DFT results

An O atom (bonded to 1 In and 3 Zn; 3.36 Å from the defect) at an O vacancy (charge +2; the missing O was bonded to 2 In and 2 Zn; nearest metals Zn at 2.2 Å, In at 2.4 Å, In at 2.4 Å, Ga at 3.0 Å and Zn at 3.5 Å) in glassy InGaZnO4 was studied in DFT (r2SCAN) (remark: not checked against measurements; a learned potential made the glass; includes a lasting rearrangement of the glass; without the cell's charged background, about 0.2 eV higher per unit of positive charge; with the core hole its sign may differ), where its initial-state O 1s binding energy relative to the average for oxygen in the defect-free film equals -0.16 eV and its initial-state oxygen 1s core-electron binding energy minus that of the same atom without the defect equals -0.43 eV.
Within DFT (r2SCAN), an O atom (bonded to 2 Ga and 1 Zn; 2.98 Å from the defect) at an O vacancy (charge 0; the missing O was bonded to 3 Ga; nearest metals Ga at 1.4 Å, Ga at 1.7 Å, Ga at 1.9 Å, Zn at 3.5 Å and Zn at 3.5 Å) in amorphous In-Ga-Zn oxide (In:Ga:Zn = 1:3:2) (remark: not checked against measurements; a learned potential made the glass; with the core hole its sign may differ) is found to have an initial-state O 1s binding energy relative to the average for oxygen in the defect-free film of 0.08 eV and an initial-state oxygen 1s core-electron binding energy minus that of the same atom without the defect of -0.10 eV.
Within DFT (r2SCAN), an O atom (bonded to 3 Ga; 3.68 Å from the defect) at interstitial H (charge -1; as a hydroxyl; nearest metals Ga at 2.4 Å, Ga at 2.5 Å, Ga at 2.5 Å, Ga at 2.6 Å and Ga at 2.7 Å) in glassy Ga2O3 (remark: not checked against measurements; a learned potential made the glass; metals trap two of the electrons, and in HSE06 such forms are almost never as stable as charge +1; includes a lasting rearrangement of the glass; without the cell's charged background, about 0.2 eV higher per unit of positive charge; with the core hole its sign may differ) is found to have an initial-state O 1s binding energy relative to the average for oxygen in the defect-free film of -0.56 eV and an initial-state oxygen 1s core-electron binding energy minus that of the same atom without the defect of -0.20 eV.
An O atom (bonded to 2 Ga and 1 Zn; 3.51 Å from the defect) at interstitial H (charge -1; as a hydroxyl; nearest metals Ga at 2.4 Å, Ga at 2.4 Å, Ga at 2.4 Å, Ga at 2.5 Å and Ga at 2.8 Å) in amorphous InGaZnO_x (In/Ga/Zn molar ratio 1/4/1) was studied in DFT (r2SCAN) (remark: not checked against measurements; a learned potential made the glass; it may ionize in a larger cell; metals trap two of the electrons, and in HSE06 such forms are almost never as stable as charge +1; without the cell's charged background, about 0.2 eV higher per unit of positive charge; with the core hole its sign may differ), where its initial-state O 1s binding energy relative to the average for oxygen in the defect-free film equals -0.24 eV and its initial-state oxygen 1s core-electron binding energy minus that of the same atom without the defect equals 0.11 eV.
An O atom (bonded to 3 In; 2.67 Å from the defect) at interstitial H (charge -1; as H on metal; nearest metals In at 1.8 Å, In at 2.0 Å, Ga at 3.2 Å, In at 3.3 Å and Zn at 3.5 Å) in amorphous InGaZnO_x (In/Ga/Zn molar ratio 10/1/1) was studied in DFT (r2SCAN) (remark: not checked against measurements; a learned potential made the glass; usually not the lowest form at this charge; without the cell's charged background, about 0.2 eV higher per unit of positive charge; with the core hole its sign may differ), where its initial-state O 1s binding energy relative to the average for oxygen in the defect-free film equals 0.00 eV and its initial-state oxygen 1s core-electron binding energy minus that of the same atom without the defect equals -0.03 eV.
Within DFT (r2SCAN), an O atom (bonded to 2 In and 1 Zn; 2.92 Å from the defect) at an O vacancy holding two H (charge +2; as one H on metal and a hydroxyl; the missing O was bonded to 3 In and 1 Zn; nearest metals In at 2.1 Å, In at 2.1 Å, In at 2.6 Å, Zn at 2.7 Å and In at 3.6 Å) in amorphous InGaZnO_x (In/Ga/Zn molar ratio 5/1/3) (remark: not checked against measurements; a learned potential made the glass; includes a lasting rearrangement of the glass; without the cell's charged background, about 0.2 eV higher per unit of positive charge; with the core hole its sign may differ) is found to have an initial-state O 1s binding energy relative to the average for oxygen in the defect-free film of -0.24 eV and an initial-state oxygen 1s core-electron binding energy minus that of the same atom without the defect of -0.02 eV.
Within DFT (r2SCAN), an O atom (bonded to 2 In and 1 Ga; 2.54 Å from the defect) at interstitial H (charge -1; as H on metal; nearest metals Ga at 1.7 Å, In at 1.9 Å, In at 3.0 Å, Ga at 3.0 Å and In at 3.2 Å) in amorphous In-Ga-Zn oxide (In:Ga:Zn = 2:1:2) (remark: not checked against measurements; a learned potential made the glass; usually not the lowest form at this charge; without the cell's charged background, about 0.2 eV higher per unit of positive charge; with the core hole its sign may differ) is found to have an initial-state O 1s binding energy relative to the average for oxygen in the defect-free film of -0.28 eV and an initial-state oxygen 1s core-electron binding energy minus that of the same atom without the defect of -0.17 eV.
Within DFT (r2SCAN), an O atom (bonded to 4 In; 3.53 Å from the defect) at interstitial H (charge -1; as H on metal; nearest metals In at 1.8 Å, In at 2.2 Å, In at 2.8 Å, In at 3.4 Å and In at 3.5 Å) in glassy In2O3 (remark: not checked against measurements; a learned potential made the glass; usually not the lowest form at this charge; without the cell's charged background, about 0.2 eV higher per unit of positive charge; with the core hole its sign may differ) is found to have an initial-state O 1s binding energy relative to the average for oxygen in the defect-free film of 0.21 eV and an initial-state oxygen 1s core-electron binding energy minus that of the same atom without the defect of -0.03 eV.
An O atom (bonded to 1 Ga and 2 Zn; 3.24 Å from the defect) at an O vacancy holding one H (charge +1; as H on metal; the missing O was bonded to 2 In and 2 Zn; nearest metals Zn at 1.9 Å, In at 2.1 Å, In at 2.5 Å, Zn at 3.0 Å and Ga at 3.4 Å) in amorphous InGaZnO_x (In/Ga/Zn molar ratio 1/1/2) was studied in DFT (r2SCAN) (remark: not checked against measurements; a learned potential made the glass; without the cell's charged background, about 0.2 eV higher per unit of positive charge; with the core hole its sign may differ), where its initial-state O 1s binding energy relative to the average for oxygen in the defect-free film equals 0.27 eV and its initial-state oxygen 1s core-electron binding energy minus that of the same atom without the defect equals 0.29 eV.
Within DFT (r2SCAN), an O atom (bonded to 2 In and 1 Ga; 3.68 Å from the defect) at an O vacancy holding one H (charge -1; as H on metal; the missing O was bonded to 1 In, 1 Ga and 2 Zn; nearest metals Ga at 1.7 Å, Zn at 2.1 Å, In at 2.5 Å, Zn at 2.9 Å and Zn at 3.5 Å) in amorphous InGaZnO_x (In/Ga/Zn molar ratio 4/2/3) (remark: not checked against measurements; a learned potential made the glass; it may ionize in a larger cell; metals trap two of the electrons, and in HSE06 such forms are almost never as stable as charge +1; without the cell's charged background, about 0.2 eV higher per unit of positive charge; with the core hole its sign may differ) is found to have an initial-state O 1s binding energy relative to the average for oxygen in the defect-free film of -0.36 eV and an initial-state oxygen 1s core-electron binding energy minus that of the same atom without the defect of -0.16 eV.
An O atom (bonded to 3 In and 1 Zn; 2.26 Å from the defect) at interstitial H (charge -1; as a hydroxyl; nearest metals Zn at 2.3 Å, In at 2.4 Å, In at 2.7 Å, In at 2.8 Å and In at 3.0 Å) in amorphous In-Ga-Zn oxide (In:Ga:Zn = 3:1:2) was studied in DFT (r2SCAN) (remark: not checked against measurements; a learned potential made the glass; metals trap two of the electrons, and in HSE06 such forms are almost never as stable as charge +1; includes a lasting rearrangement of the glass; without the cell's charged background, about 0.2 eV higher per unit of positive charge; with the core hole its sign may differ), where its initial-state O 1s binding energy relative to the average for oxygen in the defect-free film equals -0.04 eV and its initial-state oxygen 1s core-electron binding energy minus that of the same atom without the defect equals 0.03 eV.
Within DFT (r2SCAN), an O atom (bonded to 3 In and 1 Zn; 3.89 Å from the defect) at interstitial H (charge +1; as a hydroxyl; nearest metals In at 2.6 Å, In at 2.7 Å, In at 2.8 Å, Ga at 2.8 Å and In at 3.0 Å) in amorphous InGaZnO_x (In/Ga/Zn molar ratio 3/1/1) (remark: not checked against measurements; a learned potential made the glass; without the cell's charged background, about 0.2 eV higher per unit of positive charge; with the core hole its sign may differ) is found to have an initial-state O 1s binding energy relative to the average for oxygen in the defect-free film of 0.10 eV and an initial-state oxygen 1s core-electron binding energy minus that of the same atom without the defect of 0.16 eV.